DFT results

| formula | space group | method | result |
|---|---|---|---|
| MnCoTeO<sub>6</sub> | P4<sub>2</sub>nm | r2SCAN+U | rms thermal displacement of O atoms parallel to c at 298 K 0.063 Å; root-mean-square displacement of oxygen perpendicular to the c axis at 298 K 0.076 Å |
| C4H10N2O10Zn | C2/c | r2SCAN+rVV10 | Zn a-axis RMS displacement at 298 K 0.138 Å; u<sub>rms</sub>(Zn) along b at 298 K 0.135 Å; rms thermal displacement of Zn atoms parallel to c at 298 K 0.131 Å; C a-axis RMS displacement at 298 K 0.137 Å; u<sub>rms</sub>(C) along b at 298 K 0.153 Å; rms thermal displacement of C atoms parallel to c at 298 K 0.137 Å |
| KCuCO<sub>3</sub>F | Pmc2<sub>1</sub> | r2SCAN | K a-axis RMS displacement at 298 K 0.109 Å; u<sub>rms</sub>(K) along b at 298 K 0.126 Å; rms thermal displacement of K atoms parallel to c at 298 K 0.143 Å; Cu a-axis RMS displacement at 298 K 0.089 Å; u<sub>rms</sub>(Cu) along b at 298 K 0.105 Å; rms thermal displacement of Cu atoms parallel to c at 298 K 0.092 Å |
| BiAgY<sub>4</sub>S<sub>8</sub> | R3m | r2SCAN+rVV10 | rms thermal displacement of S atoms parallel to c at 298 K 0.110 Å; root-mean-square displacement of sulfur perpendicular to the c axis at 298 K 0.109 Å |
| AgGeSbO<sub>5</sub> | C2/c | r2SCAN | Ag a-axis RMS displacement at 298 K 0.130 Å; u<sub>rms</sub>(Ag) along b at 298 K 0.079 Å; rms thermal displacement of Ag atoms parallel to c at 298 K 0.204 Å; Ge a-axis RMS displacement at 298 K 0.066 Å; u<sub>rms</sub>(Ge) along b at 298 K 0.061 Å; rms thermal displacement of Ge atoms parallel to c at 298 K 0.073 Å |
| Ba<sub>4</sub>O<sub>3</sub>F<sub>2</sub> | C2/m | r2SCAN | F a-axis RMS displacement at 298 K 0.132 Å; u<sub>rms</sub>(F) along b at 298 K 0.136 Å; rms thermal displacement of F atoms parallel to c at 298 K 0.122 Å |
| MoNb<sub>9</sub>O<sub>25</sub> | C2 | r2SCAN+U | O a-axis RMS displacement at 298 K 0.094 Å; u<sub>rms</sub>(O) along b at 298 K 0.099 Å; rms thermal displacement of O atoms parallel to c at 298 K 0.094 Å |
| Sn<sub>3</sub>Ca<sub>2</sub>O<sub>8</sub> | C2/m | r2SCAN | O a-axis RMS displacement at 298 K 0.080 Å; u<sub>rms</sub>(O) along b at 298 K 0.078 Å; rms thermal displacement of O atoms parallel to c at 298 K 0.080 Å |
| CsK4I5 | Immm | r2SCAN+rVV10 | Cs a-axis RMS displacement at 298 K 0.203 Å; u<sub>rms</sub>(Cs) along b at 298 K 0.164 Å; rms thermal displacement of Cs atoms parallel to c at 298 K 0.188 Å; K a-axis RMS displacement at 298 K 0.185 Å; u<sub>rms</sub>(K) along b at 298 K 0.202 Å; rms thermal displacement of K atoms parallel to c at 298 K 0.186 Å |
| GaScBa<sub>2</sub>O<sub>5</sub> | Imma | r2SCAN | Ga a-axis RMS displacement at 298 K 0.064 Å; u<sub>rms</sub>(Ga) along b at 298 K 0.063 Å; rms thermal displacement of Ga atoms parallel to c at 298 K 0.068 Å; O a-axis RMS displacement at 298 K 0.099 Å; u<sub>rms</sub>(O) along b at 298 K 0.091 Å; rms thermal displacement of O atoms parallel to c at 298 K 0.096 Å |
| melilite-type Be<sub>2</sub>Dy<sub>2</sub>GeO<sub>7</sub> | - | r2SCAN | rms thermal displacement of Dy atoms parallel to c at 298 K 0.065 Å; root-mean-square displacement of dysprosium perpendicular to the c axis at 298 K 0.063 Å; rms thermal displacement of Be atoms parallel to c at 298 K 0.067 Å; root-mean-square displacement of beryllium perpendicular to the c axis at 298 K 0.071 Å; rms thermal displacement of Ge atoms parallel to c at 298 K 0.058 Å; root-mean-square displacement of germanium perpendicular to the c axis at 298 K 0.056 Å |
| SnMg<sub>4</sub>Ge | R-3m | r2SCAN | rms thermal displacement of Mg atoms parallel to c at 298 K 0.105 Å; root-mean-square displacement of magnesium perpendicular to the c axis at 298 K 0.108 Å; rms thermal displacement of Sn atoms parallel to c at 298 K 0.088 Å; root-mean-square displacement of tin perpendicular to the c axis at 298 K 0.095 Å; rms thermal displacement of Ge atoms parallel to c at 298 K 0.090 Å; root-mean-square displacement of germanium perpendicular to the c axis at 298 K 0.094 Å |
| K<sub>2</sub>Co<sub>3</sub>V<sub>2</sub>O<sub>10</sub>H<sub>2</sub> | C2/m | r2SCAN+U | K a-axis RMS displacement at 298 K 0.115 Å; u<sub>rms</sub>(K) along b at 298 K 0.143 Å; rms thermal displacement of K atoms parallel to c at 298 K 0.103 Å; Co a-axis RMS displacement at 298 K 0.093 Å; u<sub>rms</sub>(Co) along b at 298 K 0.077 Å; rms thermal displacement of Co atoms parallel to c at 298 K 0.080 Å |
| AgInW2O8 | P2/c | r2SCAN | W a-axis RMS displacement at 298 K 0.075 Å; u<sub>rms</sub>(W) along b at 298 K 0.070 Å; rms thermal displacement of W atoms parallel to c at 298 K 0.063 Å; O a-axis RMS displacement at 298 K 0.093 Å; u<sub>rms</sub>(O) along b at 298 K 0.092 Å; rms thermal displacement of O atoms parallel to c at 298 K 0.088 Å |
| copper(II) orthovanadate | P2<sub>1</sub>/c | r2SCAN | Cu a-axis RMS displacement at 298 K 0.076 Å; u<sub>rms</sub>(Cu) along b at 298 K 0.071 Å; rms thermal displacement of Cu atoms parallel to c at 298 K 0.097 Å; V a-axis RMS displacement at 298 K 0.067 Å; u<sub>rms</sub>(V) along b at 298 K 0.065 Å; rms thermal displacement of V atoms parallel to c at 298 K 0.082 Å |
| CsLi2(OH)3 | P21/m | r2SCAN | Cs a-axis RMS displacement at 298 K 0.141 Å; u<sub>rms</sub>(Cs) along b at 298 K 0.123 Å; rms thermal displacement of Cs atoms parallel to c at 298 K 0.140 Å; Li a-axis RMS displacement at 298 K 0.138 Å; u<sub>rms</sub>(Li) along b at 298 K 0.117 Å; rms thermal displacement of Li atoms parallel to c at 298 K 0.141 Å |